First-principles data

amorphous GeS2, one CH4 molecule, at one cell's bottleneck, centred 2.3 Å from the nearest atom of the undisturbed glass, closest contact H to S 2.63 Å by r²SCAN+rVV10 (remark: not checked against measurements; a learned potential made the glass; the top is approximate, as no saddle converged) -> percolation barrier for permeation through the glass, measured from the free gas 0.50 eV, diffusion barrier (highest point on the lowest-barrier path through the glass, relative to the lowest-energy site) 0.83 eV, ZPE correction to the permeation barrier 0.07 eV